DFT results

Ba3MgNb2O9 (space group P-3m1) | r2SCAN | specific heat at constant volume at 298 K 0.395 J g⁻¹ K⁻¹
Cu2In2MgS5 (space group Cm) | r2SCAN | rms displacement of In along the a axis at 298 K 0.105 Å | rms vibrational amplitude of In in the b direction at 298 K 0.105 Å | r.m.s. amplitude of thermal vibration of In along the c-axis at T = 298 K 0.110 Å | rms displacement of S along the a axis at 298 K 0.104 Å | rms vibrational amplitude of S in the b direction at 298 K 0.105 Å | r.m.s. amplitude of thermal vibration of S along the c-axis at T = 298 K 0.103 Å
SiTe4Zn2 (space group I-42m), p-type carriers | r2SCAN + SOC | absolute Seebeck coefficient S(T = 600 K) at doping level N = 1e+18 cm⁻³ 626 μV/K | absolute Seebeck coefficient S(T = 600 K) at doping level N = 1e+19 cm⁻³ 428 μV/K | absolute Seebeck coefficient S(T = 600 K) at doping level N = 1e+20 cm⁻³ 238 μV/K | absolute Seebeck coefficient S(T = 600 K) at doping level N = 1e+21 cm⁻³ 92 μV/K
HoWB4 (space group Pbam) | r2SCAN | ε_∞ 29.5 | ionic dielectric constant 5.91 | RI 5.44 | birefringence 0.516 | below-gap reflectance 0.475 | electronic polarizability volume 13.6 Å³ per formula unit
CaO2Sr (space group R-3m) | r2SCAN | Sr root mean square displacement (1D RMSD) at 298 K 0.072 Å | Ca root mean square displacement (1D RMSD) at 298 K 0.076 Å | O root mean square displacement (1D RMSD) at 298 K 0.082 Å
ClInS4Sb2 (space group C2/m), p-type carriers | r2SCAN + SOC | absolute Seebeck coefficient S(T = 900 K) at doping level N = 1e+18 cm⁻³ 764 μV/K | absolute Seebeck coefficient S(T = 900 K) at doping level N = 1e+19 cm⁻³ 566 μV/K | absolute Seebeck coefficient S(T = 900 K) at doping level N = 1e+20 cm⁻³ 369 μV/K | absolute Seebeck coefficient S(T = 900 K) at doping level N = 1e+21 cm⁻³ 187 μV/K
La2AgInS5 (space group Cmc21) | r2SCAN | n_a 2.753 | index of refraction for b-polarized light 2.716 | n (E ∥ c) 2.764
ThOSe (space group P4/nmm) | HSE06 + SOC | undoped electrical conductivity over relaxation time along the a axis at 900 K 0.00099 ×10¹⁸ per Ω m s | intrinsic c-axis conductivity per unit relaxation time (σ_c/τ) at T = 900 K 0.00042 ×10¹⁸ per Ω m s
Hg2ZnS3 (space group P3m1) | r2SCAN | average high-frequency dielectric constant ε_∞ 8.47
Ga-1212 (Cu2GaO7Sr2Y), at T = 600 K | r2SCAN | lattice thermal conductivity (κ_l) along [100] 1.3 W/m-K | LTC along the b-axis 1.9 W/m-K | LTC along the c-axis 2.2 W/m-K
In2Li2S6Si (space group Cc) | r2SCAN (remark: signs depend on the cell's orientation) | electro-optic coefficient r11 -1.68 pm/V | electro-optic coefficient r53 1.08 pm/V | electro-optic coefficient r31 1.07 pm/V | electro-optic coefficient r33 1.04 pm/V | electro-optic coefficient r51 -0.76 pm/V | electro-optic coefficient r42 -0.48 pm/V
Na5O6Re (space group C2/m) | r2SCAN | vibrational free energy F_vib at T = 50 K 61 meV/atom | vibrational free energy F_vib at T = 100 K 59 meV/atom | vibrational free energy F_vib at T = 200 K 50 meV/atom | vibrational free energy F_vib at T = 298 K 33 meV/atom | vibrational free energy F_vib at T = 600 K -58 meV/atom | vibrational free energy F_vib at T = 1000 K -234 meV/atom